DFT results

At the r2SCAN level, trigonal RhPdBi$_2$ (P-3m1, #164) shows a states at Fermi level with spin-orbit coupling of 0.58 per eV per atom. At the r2SCAN level, hexagonal Ni$_2$AsTe (P-6m2, #187) shows a states at Fermi level with spin-orbit coupling of 0.61 per eV per atom. At the r2SCAN level, Ca4Au3In (Pmmm) shows a states at Fermi level with spin-orbit coupling of 0.44 per eV per atom. According to r2SCAN, hexagonal BaZnSn (P6$_3$/mmc, #194) has a states at Fermi level with spin-orbit coupling of 0.22 per eV per atom. At the r²SCAN+rVV10 level, rhombohedral AuRhTe$_2$ (R-3m, #166) shows a states at Fermi level with spin-orbit coupling of 0.19 per eV per atom. At the r2SCAN level, Zr2MoPt (P4/mmm) shows a states at Fermi level with spin-orbit coupling of 0.64 per eV per atom. At the r2SCAN level, tetragonal Sc$_2$SbSe (P4/mmm, #123) shows a states at Fermi level with spin-orbit coupling of 0.45 per eV per atom. At the r²SCAN+rVV10 level, CaHf4Se8 (R-3m) shows a states at Fermi level with spin-orbit coupling of 0.31 per eV per atom. According to r²SCAN+rVV10, BaAg2SbCl8 (P-1) has a states at Fermi level with spin-orbit coupling of 0.28 per eV per atom. According to r2SCAN, triclinic MnNi$_6$Ir$_2$ (P-1, #2) has a states at Fermi level with spin-orbit coupling of 1.00 per eV per atom and a cohesive energy with spin-orbit coupling of 4.89 eV/atom. According to r2SCAN, cubic Hf$_6$Zr$_2$N (Fm-3m, #225) has a states at Fermi level with spin-orbit coupling of 0.98 per eV per atom and a cohesive energy with spin-orbit coupling of 6.18 eV/atom. According to r2SCAN, rhombohedral ScTa$_4$C$_5$ (R-3m, #166) has a states at Fermi level with spin-orbit coupling of 0.26 per eV per atom and a cohesive energy with spin-orbit coupling of 7.97 eV/atom. According to r2SCAN, orthorhombic CrRu$_5$Ir$_6$ (Cmmm, #65) has a states at Fermi level with spin-orbit coupling of 0.90 per eV per atom and a cohesive energy with spin-orbit coupling of 6.10 eV/atom. According to r2SCAN, trigonal BiNi$_2$Se$_3$ (P-3m1, #164) has a states at Fermi level with spin-orbit coupling of 0.42 per eV per atom. At the r2SCAN level, tetragonal CaRhSn$_3$ (I4mm, #107) shows a states at Fermi level with spin-orbit coupling of 0.37 per eV per atom. According to r2SCAN, LaIrIn (Pnma) has a states at Fermi level with spin-orbit coupling of 0.59 per eV per atom.